Calculated properties

crystal, system, functional, remark, (0/2+) CTL below the CBM [eV], "+2/0 defect level depth below the conduction band edge (positive = below EC), after any hop to a lower-energy site in each charge state [eV]"
(2H)_O in low-density a-InGaZnO4 (density 5.53 g/cm³), mean over sites, HISS, a learned potential made the glass; not checked against measurements, 0.02, 0.00